DFT results

compound; space group; case; functional; result
B2Ru3Y; P6/mmm, No. 191; yttrium-site hafnium, site fraction 1/6; GGA-PBEsol; "unit cell dimension a 5.433 Å; unit-cell edge length c 2.995 Å; avg. dopant–NN distance (20 neighbors) 3.083 Å; ΔV_atom/V_atom -0.627 %"
ordered Al0.5In0.5N; P-4m2, No. 115; -; PET-OMat-S (machine-learned potential); "aggregate shear-wave velocity V_S 3.871 km/s; Debye temperature derived from elastic moduli 544.1 K"
LiO2Sc (001) surface; P41212, No. 92; 4.9 Å thick film; HSE; electron affinity (EA) 1.42 eV
BaTe3Ti; P63/mmc, No. 194; -; GGA-PBE; E_form -1.07 eV atom⁻¹